First-principles data

| Compound | Space group | System | Functional | Remark | Result | experiment |
|---|---|---|---|---|---|---|
| wurtzite CuCl | P63mc | (11-20) surface, 3.7 Å film | DFT-LDA | - | surface formation energy 0.25 J/m² | - |
| Sb6Te5Se | No. 156 | - | SevenNet-l3i5 (machine-learned potential) | doubtful: it includes the strain energy of another functional's geometry | formation energy -0.12 eV/atom | - |
| VTa4(010) surface | No. 69 | thickness t = 9.2 Å | DFT (PBEsol) | - | surface formation energy 2.54 J/m² | - |
| GeHfO4(100) surface | No. 65 | thickness t = 9.8 Å | DFT (PBE) | - | surface formation energy 0.90 J/m² | - |
| orthorhombic zinc monoantimonide(010) surface | No. 61 | thickness t = 3.9 Å | DFT (PBE) | - | VBM depth below vacuum 4.58 eV | - |
| BaZnOS | Cmcm | Sr substituting for Ba, 1 in 8 | r2SCAN+D3(BJ)+SOC | doubtful: it includes the strain energy of another functional's geometry | substitutional energy 0.15 eV | - |
| HfSSe | No. 164 | - | PBE+D3(BJ) | - | lattice constant a 3.653 Å; lattice constant c 11.85 Å; mass per unit volume 7.019 g/cm^3; ⟨dNN⟩ 2.601 Å; mean separation ⟨d⟩ between selenium and its 3 closest neighbors 2.654 Å | a = 3.694 Å (CdI2 type) |
| Mo3WSe6Te2 | No. 6 | - | DFT-LDA | doubtful: it includes the strain energy of another functional's geometry | formation energy -0.57 eV/atom | - |
| Na2NiO2 | Immm | neutral Ni vacancy, 35-atom cell, from the pure elements | r2SCAN meta-GGA | - | E_f 3.26 eV | - |
| Cd4Se3S | P-43m | neutral S-on-Se antisite, 32-atom cell | revTPSS | - | calculated maximum bandgap in the neighbourhood of the Fermi energy 0.888 eV; calculated E_gap (HOMO-LUMO) 0.888 eV | - |
| GaAl2P3 | I-4m2 | (100) surface, 3.9 Å film | HSE06@PBE | - | electron affinity (EA) 3.38 eV | - |
| α-lithium aluminate | - | point defect P_{O}, -0.75% (0001) biaxial strain ({111} of the parent cubic lattice), 1 out of 14 replaced | DFT (PBEsol) | - | substitutional energy 9.93 eV | - |
| L12 Zn3Nb(111) surface | No. 221 | thickness t = 9.1 Å | DFT (PBEsol) | - | E_vac − EF 4.28 eV | - |
| ordered Si1.5Ge1.5N4 | No. 6 | - | DFT-LDA | doubtful: it includes the strain energy of another functional's geometry | enthalpy of mixing ΔH_mix from the P63/m end members Si3N4 and Ge3N4 8.077 meV/atom | - |
| ordered RuP0.5As0.5 | No. 31 | - | DFT (PBE) | - | electronic DOS in a window of about ±0.2 eV centered on the Fermi energy 0.587 states/eV per atom | - |
| wurtzite cadmium sulfide(10-10) surface | - | thickness t = 14.5 Å | r2SCAN meta-GGA | - | VBM depth below vacuum 6.21 eV | CdS (P63mc): ionisation energy 7.21 eV |
| ScCuSe2 | No. 122 | point defect Cd_{Sc}, doped with 25% cadmium | r2SCAN meta-GGA | - | lattice constant a 5.708 Å; lattice constant c 11.96 Å; mean dopant-site bond length (CN = 4) 2.648 Å; relative change in volume per atom 0.340 % | - |
| Zr5HfN6 | No. 12 | point defect C_{N} (next to 6 Zr), doped with 16.7% carbon | LDA (VWN) | - | electronic DOS in a window of about ±0.4 eV centered on the Fermi energy 0.302 states/eV per atom | - |
| ordered Hg0.5Zn0.5Se | No. 160 | neutral point defect Va_{Zn}, 28-site supercell | r2SCAN meta-GGA | - | calculated maximum bandgap in the neighbourhood of the Fermi energy 0.551 eV; calculated E_gap (HOMO-LUMO) 0.000 eV | - |
| ordered Zr0.5Ti0.5O2(100) surface | No. 119 | thickness t = 7.8 Å | PBEsol+U | doubtful: it includes the strain energy of another functional's geometry | surface formation energy 0.78 J/m² | - |
| ordered Sc0.5Al0.5N | No. 123 | neutral point defect Va_{Sc}, supercell size: 64 atoms, reference: pure elements | DFT-LDA | doubtful: it includes the strain energy of another functional's geometry | E_f 9.39 eV | - |
| TiSiO4 (titanium orthosilicate) | No. 82 | point defect Ag_{Si}, 1 of 4 replaced | DFT (PBE) | - | total magnetization of the cell 1 μ_B; maximum atom-resolved spin moment 0.098 μ_B | - |
| Mo2WNbS8 | No. 25 | neutral point defect S_{Mo} (site 1 of 2), 24-site supercell | PBE+D3(BJ) | - | average nearest-neighbor outward relaxation at the defect site 0.039 Å; greatest distance moved by any host atom 0.058 Å | - |
| Li2NaKSe2 | No. 99 | point defect Br_{Se} (site 1 of 2), 1 of 8 replaced | DFT (PBE) | doubtful | total magnetization of the cell 0.110 μ_B; maximum atom-resolved spin moment 0.005 μ_B | - |
| TiZnSb2 | No. 160 | 2D form, 1-layer slab | DFT-LDA | doubtful | VBM depth below vacuum 4.74 eV | - |
| In5P3As2 | I-4m2 | - | DFT (PBE) | - | lowest optical-branch frequency at the BZ center (negative for an imaginary mode) 46.15 cm-1 | - |
| Co2Fe5 | No. 12 | - | DFT (PBEsol) | - | shortest nearest-neighbor distance 2.405 Å | - |
| MgZnCl4 | P2/m | sheet, 2 layers | HSE06@PBE | - | VBM depth below vacuum 8.95 eV | - |
| ordered ZnS0.5Se0.5(11-20) surface | No. 160 | thickness t = 5.8 Å | DFT (PBEsol) | - | ⟨dNN⟩ 2.301 Å; film thickness t from the outermost nuclear positions 4.325 Å; shortest nearest-neighbor distance 2.247 Å | - |
| ZnCdSSe | No. 156 | point defect I_{S}, 1 in every 9, with -1% equibiaxial strain parallel to (0001) in the ordered crystal's frame | MACE-MPA-0 (machine-learned potential) | - | substitutional energy 0.89 eV | - |
| CrI2 | Cmc21 | sheet, 2 layers | r2SCAN+rVV10 | - | maximum atom-resolved spin moment 3.837 μ_B | - |
| BiSn(100) surface | No. 119 | thickness t = 9.3 Å | r2SCAN meta-GGA | - | E_vac − EF 4.23 eV | - |